DFT results

NaInS2 (space group R-3m)
functional: DFT (r2SCAN)
energy of the chalcopyrite polymorph relative to this structure: 38 meV atom⁻¹

LaAgO2 (space group R-3m)
functional: DFT (r2SCAN)
energy of the chalcopyrite polymorph relative to this structure: 280 meV atom⁻¹